TASK on r2SCAN geometries predicts that rutile GeO2 (P42/mnm) with Mo on 4.17% of the Ge sites (1.5×10²¹ cm⁻³) (periodic array of neutral dopants, at the undoped r2SCAN lattice, no spin-orbit coupling) (remark: not checked against measurements) has a theoretical mean energy of the lowest majority-spin Mo d gap level relative to the VBM of 1.23 eV, a theoretical bottom of the lowest majority-spin Mo d level in the gap (above the valence band edge) of 1.22 eV, a theoretical top of the lowest Mo d in-gap level, majority spin, above the VBM of 1.23 eV, a lowest majority-spin Mo-d gap level occupancy of 100 % and a share on Mo of the lowest majority-spin Mo d level in the gap of 80 %.